Within HSE, chalcopyrite As2BeSn (space group I-42d, #122) (carriers: electrons) is found to have a smallest HSE06 direct gap between the first and second conduction bands near the band edge (up to 5 eV) of 0.12 eV.
AsMg2P3Sn2 (space group C2, #5) was studied in HSE, where its smallest HSE06 direct gap between the first and second conduction bands near the band edge (up to 5 eV) equals 0.30 eV.
ZnIn2SnP4 (space group I-42m) was studied in HSE, where its smallest HSE06 direct gap between the first and second conduction bands near the band edge (up to 5 eV) equals 0.66 eV.
BaInGeF (space group P3m1) was studied in HSE, where its smallest HSE06 direct gap between the first and second conduction bands near the band edge (up to 5 eV) equals 1.33 eV.
Within HSE, O3SrZn2 (space group Immm, #71) (carriers: electrons) is found to have a smallest HSE06 direct gap between the first and second conduction bands near the band edge (up to 5 eV) of 2.97 eV.
HgGa4As4S (space group I-4) (carriers: electrons) was studied in HSE, where its smallest HSE06 direct gap between the first and second conduction bands near the band edge (up to 5 eV) equals 2.94 eV.
K6O7Ti2 (space group P2_1/c, #14) (carriers: electrons) was studied in HSE, where its smallest HSE06 direct gap between the first and second conduction bands near the band edge (up to 5 eV) equals 1.16 eV.
Within HSE, defect chalcopyrite Ga2S4Zn (space group I-4, #82) is found to have a smallest HSE06 direct gap between the first and second conduction bands near the band edge (up to 5 eV) of 0.69 eV.
Within HSE, AuInZr (space group F-43m, #216) is found to have a smallest HSE06 direct gap between the first and second conduction bands near the band edge (up to 5 eV) of 1.20 eV.
Within HSE, stannite-type Cu2SiTe4Zn is found to have a smallest HSE06 direct gap between the first and second conduction bands near the band edge (up to 5 eV) of 0.76 eV.
Within HSE, AsP3Sn2Zn2 (space group C2, #5) is found to have a smallest HSE06 direct gap between the first and second conduction bands near the band edge (up to 5 eV) of 0.42 eV.